{"formula": "monoclinic Mg2Sn4BiAs3", "sg": "Cm, monoclinic", "xc": "DFT (PBEsol)", "average distance between As and its 6 nearest neighbours [angstrom]": 2.899, "average distance between Bi and its 6 nearest neighbours [angstrom]": 3.139}
{"formula": "InGaAl2Sb2As2", "sg": "Cm", "xc": "DFT (PBEsol)", "average distance between As and its 6 nearest neighbours [angstrom]": 2.709, "average distance between Sb and its 6 nearest neighbours [angstrom]": 2.906}
{"formula": "La6AsP3Se2", "sg": "C2", "xc": "r2SCAN meta-GGA", "average distance between As and its 6 nearest neighbours [angstrom]": 3.057, "average distance between P and its 6 nearest neighbours [angstrom]": 3.018}
{"formula": "triclinic InBi2AsTa4O16", "sg": "P1, triclinic", "xc": "r2SCAN meta-GGA", "average distance between As and its 6 nearest neighbours [angstrom]": 2.256}